First-principles data

## Bi2FeRuO6 (R3)
SevenNet-0 (machine-learned potential) results
remark: doubtful: the cell and its end members may not have kept one structure
energy of mixing from BiRuO3 and BiFeO3 in the R3c structure: -4.465 meV/atom

## Ge2SiN4 (Imma), substitutional Al on the Si site, substituted fraction x = 1/4
SevenNet-0 (machine-learned potential) results
substitution energy: 0.6 eV

## Cd2MgZnS3Te (Pm), neutral Cd-on-Zn antisite defect, 32-atom cell, chemical potentials of the pure elements
r²SCAN results
formation energy: 0.4 eV

## Si4Ge3C (P-43m)
GGA-PBE results
density: 3.821 g/cm³
mean distance to the nearest neighbour: 2.169 Å
lattice constant a: 5.298 Å
mean distance from C to its 4 nearest neighbours: 2.035 Å
mean distance from Ge to its 4 nearest neighbours: 2.393 Å

## BiSbSe3 (R3m)
PET-OMat-S+D3(BJ) (machine-learned potential) results
remark: without LO-TO splitting
highest zone-center phonon frequency: 196 cm⁻¹

## Sn4S6TeSe (R3m)
LDA results
remark: doubtful: the gap is so narrow that the bands may be crossed or inverted
computed band gap: 0.1 eV

## SnSSe (P3m1), substitutional In on the Sn site (site 5 of 5), 20% In-doped
r2SCAN+D3(BJ) results
lattice constant a: 3.725 Å
lattice constant c: 30.56 Å
mean distance from the doped site to its 6 nearest neighbours: 2.724 Å
change in volume per atom: -0.465 %

## (11-20)-oriented ordered Cd0.5Zn0.5O surface (P3m1), slab thickness = 6.9 Å
HSE results
computed smallest direct gap: 2.230 eV